Compound & Space group & System & Method & Result & measured \\
\hline
Sn$_{2}$ZrS$_{4}$Se$_{2}$ & P3m1, #156 & - & r2SCAN+D3(BJ) & a 3.711 Å; cell parameter along the c axis 18.01 Å; mass per unit volume 4.753 g/cm³; mean nearest-neighbour (NN) spacing 2.600 Å; shortest Zr nearest-neighbour distance 2.556 Å; longest Zr bond length in the first coordination shell 2.690 Å & - \\
Hg2MgSeTe2 & Imm2 & at 3 GPa & r²SCAN & a 4.479 Å; b-axis length 4.466 Å; cell parameter along the c axis 18.32 Å; mass per unit volume 6.882 g/cm³; mean nearest-neighbour (NN) spacing 2.672 Å; ⟨d⟩ from the Mg site to its 4 NNs 2.636 Å & - \\
AuAgS & P2$_{1}$/m, #11 & - & r2SCAN+D3(BJ) & a 4.085 Å; b-axis length 5.957 Å; cell parameter along the c axis 5.746 Å; mass per unit volume 8.518 g/cm³; mean nearest-neighbour (NN) spacing 2.400 Å; lattice parameter β (conventional cell) 110.0 ° & AuAgS (petrovskaite): density = 9.44 g/cm³ (X-ray density) \\
YMgZnAl & F-43m & at 1.5 GPa & GGA-PBEsol & a 6.776 Å; mass per unit volume 4.388 g/cm³; mean nearest-neighbour (NN) spacing 2.934 Å; ⟨d⟩ from the Y site to its 8 NNs 2.934 Å & - \\
Sr$_{2}$Ca$_{2}$SbBiO & I4mm, #107 & +1% strain applied along the [001] axis & r²SCAN & a 4.803 Å; cell parameter along the c axis 17.26 Å; mass per unit volume 5.024 g/cm³; mean nearest-neighbour (NN) spacing 2.795 Å; shortest Sb nearest-neighbour distance 3.305 Å; longest Sb bond length in the first coordination shell 3.442 Å & - \\
ZnN6 & C2 & -2.4% biaxial strain in the (001) plane & r²SCAN & a 10.72 Å; b-axis length 5.495 Å; mass per unit volume 2.599 g/cm³; mean nearest-neighbour (NN) spacing 1.277 Å; shortest N nearest-neighbour distance 1.134 Å; longest N bond length in the first coordination shell 1.218 Å & - \\
Cd$_{3}$Se$_{2}$Te & P3m1, #156 & +3% equibiaxial strain in (0001) & HSE & a 4.578 Å; cell parameter along the c axis 21.25 Å; mass per unit volume 5.362 g/cm³; mean nearest-neighbour (NN) spacing 2.708 Å; shortest Cd nearest-neighbour distance 2.670 Å; longest Cd bond length in the first coordination shell 2.856 Å & - \\
InCuNiHf & F$\bar{4}$3m, #216 & - & r²SCAN & a 6.284 Å; mass per unit volume 11.12 g/cm³; mean nearest-neighbour (NN) spacing 2.721 Å; shortest Ni nearest-neighbour distance 2.721 Å; longest Ni bond length in the first coordination shell 2.721 Å & - \\